Simulation summary

Q: What does DFT (LDA) give for rhombohedral SrBiO₃ (space group R3)?
A: The electron effective mass m* is 2.37 m0.

Task: estimate the DFT-r2SCAN result for substitutional Sn on the P site (Sn_P) in monoclinic SrGeP₂O₈ (space group C2/m) (sublattice concentration 1/8).
Answer: total spin magnetic moment of the cell 1 μB and max. atomic spin moment ms 0.706 μB